Simulation summary

With HSE06-D3(BJ)//r²SCAN+rVV10, we obtain for trimethylindium adsorbed on a full inhibitor layer of aniline (bound by aniline + OH* → C6H6N* + H2O; 4.2 per nm²), less one molecule per cell, on non-crystalline HfO2 with 6.7 surface OH groups per square nanometer (slab cell with a surface area of 1.19 nm²) (remark: not checked against measurements; one patch of a glass that a learned potential made) a non-dissociative adsorption energy (negative if bound) of -0.83 eV. Calculations on Si2Cl6 adsorbed on a full inhibitor layer of aniline (bound by aniline → C6H6N* + ½ H2; 2.7 per nm²), less one molecule per cell, on pristine W(110) (slab cell with a surface area of 1.48 nm²) with r²SCAN+rVV10 (remark: not checked against measurements) yield a non-dissociative adsorption energy (negative if bound) of -0.81 eV. With optB88-vdW//r²SCAN+rVV10, we obtain for Mo(CO)6 adsorbed on a full inhibitor layer of butyltrihydroxysilane (bound by Si(nBu)(OH)3 → SiC4H11O3* + ½ H2; 5.6 per nm²), less one molecule per cell, on bare TiN(100) (1.78 nm² cell) (remark: not checked against measurements; its electronic state is in doubt) a non-dissociative adsorption energy (negative if bound) of -0.80 eV. With rev-vdW-DF2//r²SCAN+rVV10, we obtain for bis(N,N'-diisopropylacetamidinato)manganese adsorbed on a full inhibitor layer of (dimethylamino)trimethylsilane (bound by SiMe3(NMe2) + H* → SiC3H9* + C2H7N; 0.7 per nm²) on methylated amorphous SiO2 (a model of SiOCH), with 2.8 Si-CH3 and 1.4 OH per nm² (1.45 nm² cell) (remark: not checked against measurements; one patch of a glass that a learned potential made; the slab may have a lower form) a non-dissociative adsorption energy (negative if bound) of -0.91 eV. Calculations on bis(hexafluoroacetylacetonato)copper adsorbed on a full inhibitor layer of (dimethylamino)trimethylsilane (bound by SiMe3(NMe2) → SiC5H14N* + ½ H2; 1.9 per nm²), less one molecule per cell, on pristine Ru(0001) (slab cell with a surface area of 1.57 nm²) with optB88-vdW//r²SCAN+rVV10 (remark: not checked against measurements) yield a non-dissociative adsorption energy (negative if bound) of -3.37 eV. Calculations on bis(cyclopentadienyl)dimethylhafnium adsorbed on a full inhibitor layer of acetic acid (bound by AcOH → C2H3O2* + ½ H2; 6.7 per nm²), less one molecule per cell, on pristine Cu(111) (slab cell with a surface area of 1.48 nm²) with r²SCAN+rVV10 (remark: not checked against measurements) yield a non-dissociative adsorption energy (negative if bound) of -0.59 eV.